Simulation summary

CrRu5 [P-62m] by PET-OMat-S (machine-learned potential) -> heat of formation 0.01 eV/atom
PdSe2 [Pa-3] by TPSS (remark: doubtful: it includes the strain energy of another functional's geometry) -> heat of formation -0.21 eV/atom
BiAsSe3 [R3m] by rVV10 -> heat of formation -0.22 eV/atom
Ca3YHf2As6 [C2/m] by DFT (PBEsol) -> heat of formation -1.20 eV/atom
Ga2Al2P3Sb [P3m1] by r2SCAN+D3(BJ) -> heat of formation -0.46 eV/atom
VNbO4 [Cmm2] by optB88-vdW (remark: doubtful: it includes the strain energy of another functional's geometry) -> heat of formation -2.80 eV/atom
In2Ga2Te5S [Cm] by rev-vdW-DF2 -> heat of formation -0.29 eV/atom
Ti4Mn2Rh4Au2Al3Ga [Fmm2] by DFT (PBEsol) -> heat of formation -0.69 eV/atom
RuSe2 [C2/m], two-dimensional crystal, 1-layer by rev-vdW-DF2 -> heat of formation -0.24 eV/atom
Y3ZnAl2 [P-3m1] by hybrid DFT (HSE06) (remark: doubtful: it includes the strain energy of another functional's geometry) -> heat of formation -0.48 eV/atom
HfTaN2 [P-3m1] by DFT (PBEsol) -> heat of formation -1.26 eV/atom
BaMnFeP2 [I-4m2] by r2SCAN+rVV10 (remark: doubtful: it includes the strain energy of another functional's geometry) -> heat of formation -0.80 eV/atom